1. clean Si(001)-2×1, band of the rock of SiH3 bonded to Si (mixed with the antisymmetric Si-C stretch of C bonded to four Si; rock of SiH2 bonded to C and Si; the higher in wavenumber of 2 such; one mode per cell) at the reacting site after the step Si2H6(g) → Si2H5* + H* (at the two atoms of one dimer (bare Si and bare C)), 2.4 nm² cell: PBEsol (remark: not checked against measurements; the product may have lower forms; less sure, as it couples to atoms that were held) infrared intensity per cell for polarization perpendicular to the surface 0.2 km/mol
2. amorphous Si3N4 with 4.3 NH2 and 4.3 NH per nm², tricarbonyl(trimethylenemethane)ruthenium adsorbed on a full inhibitor layer of benzenethiol (bound by PhSH + NH2* → C6H5S* + NH3; 3.4 per nm²), 1.16 nm² cell: optB88-vdW//r2SCAN+rVV10 (remark: not checked against measurements; one patch of a glass that a learned potential made; the slab has a lower form) molecular adsorption energy (negative if bound) -0.64 eV